Q: What does r2SCAN give for migration of the titanium interstitial in zirconium diboride (ZrB2) in P6/mmm?
A: The Bader charge on Ti at the saddle point is 0.73 e, the Ti magnetic moment at the saddle point is 0.41 μ_B, the relaxation volume ΔV_rel at the transition state is 22.7 Å³, the shortest Ti–B separation in the transition-state geometry is 1.91 Å and the shortest Ti–Zr separation in the transition-state geometry is 2.22 Å.